Calculated properties

reaction Nb(N(CH3)2)5(g) + Si2Cl6(g) + 1/2 H2(g) → NbSi2(s) + 5 HCN(g) + 5 CH4(g) + 6 HCl(g); RPBE//rev-vdW-DF2 (remark: this method missed its lab check, putting depositions too far uphill); E_elec(products) − E_elec(reactants): 6.56 eV; free energy change of the reaction at 200 °C, 1 bar of each gas: -4.18 eV; free energy change of the reaction at 300 °C, 1 bar of each gas: -6.15 eV; free energy change of the reaction at 400 °C, 1 bar of each gas: -8.10 eV
reaction MoCl5(g) + 13/2 SiH2I2(g) → MoSi2(s) + 5/4 SiCl4(g) + 13/4 SiI4(g) + 13/2 H2(g); r2SCAN+rVV10//rev-vdW-DF2 (remark: this method missed its lab check, putting depositions too far uphill); E_elec(products) − E_elec(reactants): -5.05 eV; free energy change of the reaction at 200 °C, 1 bar of each gas: -6.17 eV; free energy change of the reaction at 300 °C, 1 bar of each gas: -6.37 eV; free energy change of the reaction at 400 °C, 1 bar of each gas: -6.57 eV
reaction 10 TaN(s) + N2H4(g) → 2 Ta5N6(s) + 2 H2(g); optB88-vdW//rev-vdW-DF2 (remark: not checked against measurements); E_elec(products) − E_elec(reactants): -2.19 eV; free energy change of the reaction at 200 °C, 1 bar of each gas: -3.28 eV; free energy change of the reaction at 300 °C, 1 bar of each gas: -3.40 eV; free energy change of the reaction at 400 °C, 1 bar of each gas: -3.52 eV
molybdenum film growth reaction MoO2Cl2(g) + 3 CH3CH(CH3)OH(g) → Mo(s) + 3 CH3C(CH3)O(g) + 2 HCl(g) + 2 H2O(g); r2SCAN+rVV10//rev-vdW-DF2 (remark: this method missed its lab check, putting depositions too far uphill); E_elec(products) − E_elec(reactants): 2.89 eV; free energy change of the reaction at 200 °C, 1 bar of each gas: 0.28 eV; free energy change of the reaction at 300 °C, 1 bar of each gas: -0.19 eV; free energy change of the reaction at 400 °C, 1 bar of each gas: -0.66 eV
reaction Ir(CH2CHCH2)3(g) + AlH3(N(CH3)3)(g) → IrAl(s) + 11/2 C2H4(g) + HCN(g) + 2 H2(g); r2SCAN+rVV10//rev-vdW-DF2 (remark: this method missed its lab check, putting depositions too far uphill); E_elec(products) − E_elec(reactants): 1.18 eV; free energy change of the reaction at 200 °C, 1 bar of each gas: -4.06 eV; free energy change of the reaction at 300 °C, 1 bar of each gas: -5.03 eV; free energy change of the reaction at 400 °C, 1 bar of each gas: -6.01 eV
the reaction Ti(CH3CH(CH3)O)4(g) + 3 AlH3(N(CH3)3)(g) → Al3Ti(s) + 3 N(CH3)3(g) + 4 CH3C(CH3)O(g) + 13/2 H2(g); RPBE//rev-vdW-DF2 (remark: this method missed its lab check, putting depositions too far uphill); E_elec(products) − E_elec(reactants): 3.78 eV; free energy change of the reaction at 200 °C, 1 bar of each gas: -3.32 eV; free energy change of the reaction at 300 °C, 1 bar of each gas: -4.61 eV; free energy change of the reaction at 400 °C, 1 bar of each gas: -5.91 eV
reaction Ni(Me-amd)2(g) → Ni(s) + 2 CH3NC(CH3)NCH2(g) + H2(g), Me-amd: N,N'-dimethylacetamidinate; r2SCAN+rVV10//rev-vdW-DF2 (remark: this method missed its lab check, putting depositions too far uphill); E_elec(products) − E_elec(reactants): 2.14 eV; free energy change of the reaction at 200 °C, 1 bar of each gas: 0.43 eV; free energy change of the reaction at 300 °C, 1 bar of each gas: 0.13 eV; free energy change of the reaction at 400 °C, 1 bar of each gas: -0.16 eV
reaction [AlH(CH3)2]3(g) + RuO4(g) → RuAl(s) + 2 Al(CH3)3(g) + 5/4 O2(g) + 3/2 H2O(g); rev-vdW-DF2 (remark: this method missed its lab check, putting depositions too far uphill); E_elec(products) − E_elec(reactants): -0.35 eV; free energy change of the reaction at 200 °C, 1 bar of each gas: -2.25 eV; free energy change of the reaction at 300 °C, 1 bar of each gas: -2.67 eV; free energy change of the reaction at 400 °C, 1 bar of each gas: -3.08 eV
reaction Ru(PhEt)(chd)(g) + 16 N2O(g) → Ru(s) + C6H6(g) + 8 CO2(g) + 6 H2(g) + 16 N2(g), PhEt: ethylbenzene, chd: 1,3-cyclohexadiene; optB88-vdW//rev-vdW-DF2 (remark: this method missed its lab check, putting depositions too far uphill); E_elec(products) − E_elec(reactants): -37.51 eV; free energy change of the reaction at 200 °C, 1 bar of each gas: -48.71 eV; free energy change of the reaction at 300 °C, 1 bar of each gas: -50.66 eV; free energy change of the reaction at 400 °C, 1 bar of each gas: -52.66 eV
reaction Co(acac)2(g) + Si2H6(g) → CoSi2(s) + CH3CHCHC(CH3)O(g) + CH3CCH(g) + HCHO(g) + CO(g) + 2 H2(g) + H2O(g), acac: acetylacetonate; optB88-vdW//rev-vdW-DF2 (remark: this method missed its lab check, putting depositions too far uphill); E_elec(products) − E_elec(reactants): 2.41 eV; free energy change of the reaction at 200 °C, 1 bar of each gas: -1.34 eV; free energy change of the reaction at 300 °C, 1 bar of each gas: -2.07 eV; free energy change of the reaction at 400 °C, 1 bar of each gas: -2.79 eV
reaction Ru(acac)2(CO)2(g) + 1/3 Si3H8(g) → RuSi(s) + 2 CH3CHO(g) + 2 C2H4(g) + 4 CO(g) + 1/3 H2(g), acac: acetylacetonate; RPBE//rev-vdW-DF2 (remark: this method missed its lab check, putting depositions too far uphill); E_elec(products) − E_elec(reactants): 3.39 eV; free energy change of the reaction at 200 °C, 1 bar of each gas: -2.27 eV; free energy change of the reaction at 300 °C, 1 bar of each gas: -3.35 eV; free energy change of the reaction at 400 °C, 1 bar of each gas: -4.42 eV
reaction 49/3 CuAl2(s) + Cu(hfac)(vtms)(g) → 2/3 Al2O3(s) + 3 Al4C3(s) + 2 AlF3(s) + 52/3 CuAl(s) + SiC(s) + 13/2 H2(g), hfac: hexafluoroacetylacetonate, vtms: vinyltrimethylsilane, SiC5H12; r2SCAN+rVV10//rev-vdW-DF2 (remark: this method missed its lab check, putting depositions too far uphill); E_elec(products) − E_elec(reactants): -29.19 eV; free energy change of the reaction at 200 °C, 1 bar of each gas: -31.79 eV; free energy change of the reaction at 300 °C, 1 bar of each gas: -32.02 eV; free energy change of the reaction at 400 °C, 1 bar of each gas: -32.25 eV
reaction RhCp(CO)2(g) + 1/2 chd(g) → Rh(s) + 1/2 C6H6(g) + CpH(g) + 2 CO(g), chd: 1,3-cyclohexadiene; RPBE//rev-vdW-DF2 (remark: this method missed its lab check, putting depositions too far uphill); E_elec(products) − E_elec(reactants): 1.22 eV; free energy change of the reaction at 200 °C, 1 bar of each gas: -0.25 eV; free energy change of the reaction at 300 °C, 1 bar of each gas: -0.52 eV; free energy change of the reaction at 400 °C, 1 bar of each gas: -0.79 eV
the reaction 3 Rh(CH2CHCH2)3(g) + 4 SiH4(g) → Rh3Si4(s) + 9 CH3CHCH2(g) + 7/2 H2(g); r2SCAN+rVV10//rev-vdW-DF2 (remark: this method missed its lab check, putting depositions too far uphill); E_elec(products) − E_elec(reactants): -11.85 eV; free energy change of the reaction at 200 °C, 1 bar of each gas: -15.82 eV; free energy change of the reaction at 300 °C, 1 bar of each gas: -16.73 eV; free energy change of the reaction at 400 °C, 1 bar of each gas: -17.63 eV
the reaction 2 TaBr5(g) + 13/2 [AlH(CH3)2]2(g) → Ta2Al(s) + 5 Al(CH3)3(g) + 4 Al(CH3)2Br(g) + 3 Al(CH3)Br2(g) + 13/2 H2(g); rev-vdW-DF2 (remark: this method missed its lab check, putting depositions too far uphill); E_elec(products) − E_elec(reactants): 0.03 eV; free energy change of the reaction at 200 °C, 1 bar of each gas: -7.62 eV; free energy change of the reaction at 300 °C, 1 bar of each gas: -9.10 eV; free energy change of the reaction at 400 °C, 1 bar of each gas: -10.58 eV
reaction 5/3 Al(C2H5)3(g) + 1/2 [CoCl2]2(g) → CoAl(s) + 2/3 AlCl3(g) + 5 C2H4(g) + 5/2 H2(g); r2SCAN+rVV10//rev-vdW-DF2 (remark: this method missed its lab check, putting depositions too far uphill); E_elec(products) − E_elec(reactants): 1.59 eV; free energy change of the reaction at 200 °C, 1 bar of each gas: -2.55 eV; free energy change of the reaction at 300 °C, 1 bar of each gas: -3.27 eV; free energy change of the reaction at 400 °C, 1 bar of each gas: -3.98 eV
reaction Ir(C2H4)2Cp(g) + 5/4 (CH3)3CNH2(g) → Ir(s) + 51/8 C2H4(g) + 5/4 HCN(g); r2SCAN+rVV10//rev-vdW-DF2 (remark: this method missed its lab check, putting depositions too far uphill); E_elec(products) − E_elec(reactants): 5.56 eV; free energy change of the reaction at 200 °C, 1 bar of each gas: 0.84 eV; free energy change of the reaction at 300 °C, 1 bar of each gas: -0.03 eV; free energy change of the reaction at 400 °C, 1 bar of each gas: -0.90 eV
reaction [RuF5]2(g) + 11 SiH2I2(g) → Ru2Si3(s) + 5/2 SiF4(g) + 11/2 SiI4(g) + 11 H2(g); r2SCAN+rVV10//rev-vdW-DF2 (remark: this method missed its lab check, putting depositions too far uphill); E_elec(products) − E_elec(reactants): -23.15 eV; free energy change of the reaction at 200 °C, 1 bar of each gas: -26.01 eV; free energy change of the reaction at 300 °C, 1 bar of each gas: -26.54 eV; free energy change of the reaction at 400 °C, 1 bar of each gas: -27.08 eV
reaction 16 TiAl(s) + Al(CH3)3(g) → 17/2 TiAl2(s) + 9/2 TiH2(s) + 3 TiC(s); RPBE//rev-vdW-DF2 (remark: this method missed its lab check, putting depositions too far uphill); E_elec(products) − E_elec(reactants): -6.41 eV; free energy change of the reaction at 200 °C, 1 bar of each gas: -5.00 eV; free energy change of the reaction at 300 °C, 1 bar of each gas: -4.59 eV; free energy change of the reaction at 400 °C, 1 bar of each gas: -4.20 eV
the reaction Ni(CH2CHCH2)Cp(g) + AlI3(g) → NiAl(s) + 8/5 CpH(g) + 13/10 I2(g) + 2/5 HI(g); optB88-vdW//rev-vdW-DF2 (remark: this method missed its lab check, putting depositions too far uphill); E_elec(products) − E_elec(reactants): 1.34 eV; free energy change of the reaction at 200 °C, 1 bar of each gas: 0.52 eV; free energy change of the reaction at 300 °C, 1 bar of each gas: 0.37 eV; free energy change of the reaction at 400 °C, 1 bar of each gas: 0.22 eV
reaction 1/2 [Cu(Me-amd)]2(g) + [AlCl3]2(g) + 5/2 H2(g) → CuAl2(s) + CH3CHNCH3(g) + HCN(g) + 6 HCl(g), Me-amd: N,N'-dimethylacetamidinate; r2SCAN+rVV10//rev-vdW-DF2 (remark: this method missed its lab check, putting depositions too far uphill); E_elec(products) − E_elec(reactants): 8.68 eV; free energy change of the reaction at 200 °C, 1 bar of each gas: 5.45 eV; free energy change of the reaction at 300 °C, 1 bar of each gas: 4.83 eV; free energy change of the reaction at 400 °C, 1 bar of each gas: 4.22 eV
the reaction 3 CoSi(s) + CoH(PF3)4(g) → 4 CoP(s) + 3 SiF4(g) + 1/2 H2(g); optB88-vdW//rev-vdW-DF2 (remark: this method missed its lab check, putting depositions too far uphill); E_elec(products) − E_elec(reactants): -9.64 eV; free energy change of the reaction at 200 °C, 1 bar of each gas: -11.34 eV; free energy change of the reaction at 300 °C, 1 bar of each gas: -11.66 eV; free energy change of the reaction at 400 °C, 1 bar of each gas: -11.97 eV
reaction Ti(CH3CH(CH3)O)4(g) + Si2H6(g) → TiSi2(s) + 4 CH3C(CH3)O(g) + 5 H2(g); optB88-vdW//rev-vdW-DF2 (remark: this method missed its lab check, putting depositions too far uphill); E_elec(products) − E_elec(reactants): 5.62 eV; free energy change of the reaction at 200 °C, 1 bar of each gas: 0.18 eV; free energy change of the reaction at 300 °C, 1 bar of each gas: -0.79 eV; free energy change of the reaction at 400 °C, 1 bar of each gas: -1.76 eV
reaction 3 Ir(EtCp)(cod)(g) + 5 SiH4(g) → Ir3Si5(s) + 3 cyclo[C(CHCH3)CHCHCHCH](g) + 3 CHCCCH(g) + 6 C2H2(g) + 41/2 H2(g), cod: 1,5-cyclooctadiene; RPBE//rev-vdW-DF2 (remark: this method missed its lab check, putting depositions too far uphill); E_elec(products) − E_elec(reactants): 23.48 eV; free energy change of the reaction at 200 °C, 1 bar of each gas: 2.71 eV; free energy change of the reaction at 300 °C, 1 bar of each gas: -0.88 eV; free energy change of the reaction at 400 °C, 1 bar of each gas: -4.54 eV